r2SCAN ΔSCF on r2SCAN+rVV10 geometries run on hydroxylated (-111) surface of monoclinic HfO2 with 2.3 terminal and 2.3 bridging OH groups per nm², surface Hf atom (bonded to 6 O, and to O of the adsorbate; 1.6 Å below the adsorbate-free surface's top heavy atom) beside intact adsorbed SiMe3(OMe), surface coverage 0.76 nm⁻² (remark: its lab check passed, but had no case like this; at best metastable, as a reacted form is lower; less sure for a transition metal in a compound) finished: Hf 4f7/2 chemical shift referenced to the substrate's own Hf 4f7/2 line = 0.28 eV, Hf 4f7/2 CLS in the initial-state approximation, relative to the substrate peak = 0.19 eV, Hf 4f7/2 XPS shift due to final-state effects, measured from the substrate's own peak = 0.09 eV